Computed values

cubic silicon (Fd$\bar{3}$m), stretched along [100] with all other stress components relaxed to a constant 4 GPa hydrostatic pressure, stress and strain in excess of their hydrostatic values by DFT-r2SCAN (remark: not checked against measurements) → ideal tensile strength (first maximum of the true stress) 32.7 GPa, engineering strain corresponding to the ideal tensile strength 25 %
C (Fd-3m), under a constant hydrostatic tension of 2 GPa, in tension along [111], other stresses relaxed, stress and strain counted from the hydrostatic state by DFT-PBEsol (remark: not checked against measurements) → ideal tensile strength (first maximum of the true stress) 86.4 GPa, engineering strain corresponding to the ideal tensile strength 12.5 %
cubic copper (Fm$\bar{3}$m), [111] tensile deformation with full transverse and shear relaxation by DFT-PBEsol (remark: the same calculation in r2SCAN missed its lab check; in r2SCAN an instability sets in before the peak) → ideal tensile strength (first maximum of the true stress) 25.5 GPa
cubic ruthenium aluminide (Pm$\bar{3}$m), [211] tensile deformation with full transverse and shear relaxation by DFT-PBEsol (remark: the same calculation in r2SCAN missed its lab check; in r2SCAN an instability sets in before the peak) → ideal tensile strength (first maximum of the true stress) 26.5 GPa
GaN (P63mc), ordered alloy with Si on 1 of 8 N sites, wurtzite structure, neutral Ga8N7Si cell of symmetry P3m1, in tension along [0001], other stresses relaxed by DFT-r2SCAN (remark: not checked against measurements; earlier instabilities weren't tested) → ideal tensile strength (first maximum of the true stress) 21.7 GPa, engineering strain corresponding to the ideal tensile strength 9.6 %, relative change in theoretical tensile strength σ$_{th}$ vs. the pure host -37.3 %
cubic molybdenum (Im$\bar{3}$m), relaxed [111] tensile loading at a fixed hydrostatic pressure of −2 GPa, stress and strain measured from equilibrium at that pressure by DFT-r2SCAN (remark: not checked against measurements; in r2SCAN an instability sets in before the peak) → ideal tensile strength (first maximum of the true stress) 31.3 GPa, engineering strain corresponding to the ideal tensile strength 25 %
indium phosphide (F$\bar{4}$3m), ordered substitutional alloy with C occupying 1/8 of the P sites, neutral In$_8$P$_7$C supercell, space group F$\bar{4}$3m, uniaxial tension along [111], all other stress components relaxed by DFT-r2SCAN (remark: not checked against measurements; earlier instabilities weren't tested) → ideal tensile strength (first maximum of the true stress) 12.2 GPa, engineering strain corresponding to the ideal tensile strength 15 %, relative change in theoretical tensile strength σ$_{th}$ vs. the pure host -3.4 %
cubic cobalt disilicide (Fm$\bar{3}$m), fluorite structure, [111] tension superimposed on a constant hydrostatic tension of 2 GPa, other stress components relaxed, stress and strain relative to the hydrostatic state by DFT-r2SCAN (remark: not checked against measurements; the structure may change to another form before the highest stress; in r2SCAN an instability sets in before the peak) → ideal tensile strength (first maximum of the true stress) 37.2 GPa, engineering strain corresponding to the ideal tensile strength 32.5 %
hexagonal silicon carbide (P6$_3$mc), 4H polytype, [2$\bar{1}$$\bar{1}$3] uniaxial tension, all other stress components zero by HSE06 on r²SCAN geometries (remark: the same calculation in r2SCAN missed its lab check) → tensile σ$_{ideal}$ (estimated at r2SCAN ε$_{peak}$) 52.9 GPa
cubic nickel monoaluminide (Pm$\bar{3}$m), stretched along [100] with all other stress components relaxed to a constant 8 GPa hydrostatic pressure, stress and strain in excess of their hydrostatic values by RPBE (remark: not checked against measurements; in r2SCAN an instability sets in before the peak) → ideal tensile strength (first maximum of the true stress) 44.7 GPa, engineering strain corresponding to the ideal tensile strength 60 %
cubic tantalum (Im$\bar{3}$m), [210] tensile deformation with full transverse and shear relaxation by DFT-PBEsol (remark: the same calculation in r2SCAN missed its lab check) → ideal tensile strength (first maximum of the true stress) 17.8 GPa
hexagonal ruthenium (P6$_3$/mmc), stretched along [2$\bar{1}$$\bar{1}$0] with all other stress components relaxed to a constant 8 GPa hydrostatic pressure, stress and strain in excess of their hydrostatic values by DFT-r2SCAN (remark: not checked against measurements) → ideal tensile strength (first maximum of the true stress) 33.8 GPa, engineering strain corresponding to the ideal tensile strength 12.5 %